Simulation summary

* Be3WN4 (space group P-43m), carriers: holes: HSE06 without spin-orbit coupling, at 300 K density-of-states mass of the holes in HSE06 without spin-orbit coupling 3.26 mₑ